Q: What does PBEsol+SOC give for MnGa2S2Se2 [P1]?
A: The net spin moment is 0.71 Bohr magnetons per atom.

Q: What does r2SCAN give for D03 Fe3Si?
A: The net spin moment is 1.65 Bohr magnetons per atom.
In the lab, Fe3Si (Fm-3m) shows a saturation moment per atom of 1.27 μB (D0_3, 6.5 K, bulk, prepared at 800 C).

Task: estimate the PBEsol result for CsLiMnTe2 [I-4m2] (+1.6% (001) biaxial strain) (remark: not the ground state).
Answer: net spin moment 1.00 Bohr magnetons per atom

Task: estimate the optB88-vdW result for TaNiCo2Cu2 [Imm2].
Answer: net spin moment 0.21 Bohr magnetons per atom

Task: estimate the LDA result for Ir2CoNi [C2/m] (+0.75% uniaxial strain along [100]).
Answer: net spin moment 0.52 Bohr magnetons per atom

Task: estimate the r2SCAN result for NiSnO3 [R-3] (-2.25% uniaxial deformation along [11-20]).
Answer: net spin moment 0.40 Bohr magnetons per atom

Q: What does r²SCAN+rVV10 give for VFePt2 [P4/mmm] (remark: doubtful)?
A: The net spin moment is 0.25 Bohr magnetons per atom.

Q: What does HISS give for Ba3FeBi2O9 [P-3m1] (shear strain of +2.25% between the [11-20] and [1-100] directions)?
A: The net spin moment is 0.31 Bohr magnetons per atom.

Q: What does WC give for VMnIrNi [Pmmm] (remark: doubtful)?
A: The net spin moment is 0.44 Bohr magnetons per atom.

Task: estimate the HSE06 result for L12 VNi3.
Answer: net spin moment 0.28 Bohr magnetons per atom

Q: What does r²SCAN+SOC give for Li3GdAs2 [P-3m1]?
A: The net spin moment is 1.16 Bohr magnetons per atom.

Task: estimate the vdW-DF-cx result for Mn2GeS4 [I-42m].
Answer: net spin moment 0.00 Bohr magnetons per atom

Q: What does PBEsol+SOC give for Au2MnGeS4 [I-4]?
A: The net spin moment is 0.00 Bohr magnetons per atom.

Task: estimate the PBEsol result for ZrVSi2O7 [C2].
Answer: net spin moment 0.27 Bohr magnetons per atom

Task: estimate the PBEsol result for Mn3FeRu2Ni3Ga3 [Imm2].
Answer: net spin moment 1.00 Bohr magnetons per atom

Q: What does r²SCAN+rVV10 give for MoF2Cl2 [P2/c] (under 4.5 GPa)?
A: The net spin moment is 0.40 Bohr magnetons per atom.

Q: What does AM05 give for Cs2MoOBr5 [I4mm] (-3% (001) biaxial strain)?
A: The net spin moment is 0.11 Bohr magnetons per atom.

Q: What does PBEsol+SOC give for Ti3Mg2 [R-3m]?
A: The net spin moment is 0.42 Bohr magnetons per atom.

Q: What does HSE06 give for Co3NiFe4 [Im-3m]?
A: The net spin moment is 2.54 Bohr magnetons per atom.

Task: estimate the TM result for VPtSi [P63/mmc].
Answer: net spin moment 0.29 Bohr magnetons per atom

Q: What does r²SCAN+rVV10+SOC give for ZrVS3Te [P3m1]?
A: The net spin moment is 0.19 Bohr magnetons per atom.

Q: What does WC give for ZrTaFeAl3 [R3m]?
A: The net spin moment is 0.32 Bohr magnetons per atom.

Q: What does HISS give for MoRuNiAl [F-43m]?
A: The net spin moment is 0.75 Bohr magnetons per atom.

Task: estimate the r2SCAN result for Ta2MnFeRu4 [I4/mmm].
Answer: net spin moment 1.09 Bohr magnetons per atom